{"formula": "Li2Sr", "sg": "No. 227", "xc": "r2SCAN", "formation enthalpy [eV atom⁻¹]": 0.00}
{"formula": "Y4Ag4O9", "sg": "No. 160", "xc": "r2SCAN", "formation enthalpy [eV atom⁻¹]": -2.30}
{"formula": "Sr2Lu2S5", "sg": "No. 12", "xc": "r2SCAN+rVV10", "formation enthalpy [eV atom⁻¹]": -2.36}
{"formula": "BaCu6P2", "sg": "No. 123", "xc": "r2SCAN+rVV10", "formation enthalpy [eV atom⁻¹]": -0.38}
{"formula": "URuGa5", "sg": "P4/mmm", "xc": "r2SCAN", "formation enthalpy [eV atom⁻¹]": -0.44}
{"formula": "Mn2BeGa", "sg": "No. 225", "xc": "r2SCAN", "formation enthalpy [eV atom⁻¹]": -0.11}
{"formula": "MgHfF6", "sg": "No. 225", "xc": "r2SCAN+rVV10", "formation enthalpy [eV atom⁻¹]": -4.01}
{"formula": "PdCrF6", "sg": "No. 2", "xc": "r2SCAN", "formation enthalpy [eV atom⁻¹]": -2.26}
{"formula": "La4O4Se3", "sg": "No. 38", "xc": "HSE06", "formation enthalpy [eV atom⁻¹]": -3.01}
{"formula": "Tl3SrInTe3", "sg": "No. 42", "xc": "r2SCAN+rVV10", "formation enthalpy [eV atom⁻¹]": -0.73}
{"formula": "BaBOF3", "sg": "No. 4", "xc": "PBE", "formation enthalpy [eV atom⁻¹]": -3.23}
{"formula": "MgNi2(BO3)2", "sg": "No. 10", "xc": "r2SCAN+U", "formation enthalpy [eV atom⁻¹]": -2.26}
{"formula": "ScPtZn2", "sg": "No. 59", "xc": "r2SCAN", "formation enthalpy [eV atom⁻¹]": -0.76}
{"formula": "Li3BeH5", "sg": "No. 215", "xc": "r2SCAN", "formation enthalpy [eV atom⁻¹]": -0.31}
{"formula": "Fe4Co2NiIr", "sg": "No. 123", "xc": "r2SCAN", "formation enthalpy [eV atom⁻¹]": -0.14}
{"formula": "PmCd4Zn2", "sg": "I4/mmm", "xc": "r2SCAN", "formation enthalpy [eV atom⁻¹]": -0.15}
{"formula": "KMoCl4", "sg": "No. 5", "xc": "rev-vdW-DF2", "formation enthalpy [eV atom⁻¹]": -1.42}
{"formula": "Mn2Fe2Rh4B", "sg": "No. 123", "xc": "r2SCAN", "formation enthalpy [eV atom⁻¹]": -0.20}
{"formula": "Cr2SbO6", "sg": "No. 136", "xc": "r2SCAN", "formation enthalpy [eV atom⁻¹]": -2.03}
{"formula": "(C4H6O2)(Br2)", "sg": "No. 14", "xc": "r2SCAN+D4", "formation enthalpy [eV atom⁻¹]": -0.30}
{"formula": "Cu3Ni2O5", "sg": "No. 1", "xc": "r2SCAN", "formation enthalpy [eV atom⁻¹]": -0.89}
{"formula": "Co6Ga2Se7S2", "sg": "No. 8", "xc": "r2SCAN", "formation enthalpy [eV atom⁻¹]": -0.46}
{"formula": "CaNiGe", "sg": "No. 129", "xc": "r2SCAN", "formation enthalpy [eV atom⁻¹]": -0.56}
{"formula": "Pd6Au2B", "sg": "No. 225", "xc": "r2SCAN", "formation enthalpy [eV atom⁻¹]": -0.21}
{"formula": "K5V10O4F17", "sg": "No. 1", "xc": "r2SCAN+U", "formation enthalpy [eV atom⁻¹]": -2.80}
{"formula": "LiCu2As2", "sg": "No. 12", "xc": "r2SCAN", "formation enthalpy [eV atom⁻¹]": -0.25}
{"formula": "Cs3Zn4Sb5O18", "sg": "No. 150", "xc": "r2SCAN+rVV10", "formation enthalpy [eV atom⁻¹]": -1.70}
{"formula": "H2IBrO2", "sg": "No. 2", "xc": "r2SCAN+D4", "formation enthalpy [eV atom⁻¹]": -0.31}
{"formula": "K2NiF5", "sg": "No. 123", "xc": "HSE06", "formation enthalpy [eV atom⁻¹]": -2.54}
{"formula": "PaPt2In", "sg": "No. 194", "xc": "r2SCAN", "formation enthalpy [eV atom⁻¹]": -0.91}
{"formula": "Cs2RbBr3", "sg": "No. 123", "xc": "r2SCAN+rVV10", "formation enthalpy [eV atom⁻¹]": -2.03}
{"formula": "Ca2MnCoSi2", "sg": "No. 129", "xc": "r2SCAN", "formation enthalpy [eV atom⁻¹]": -0.49}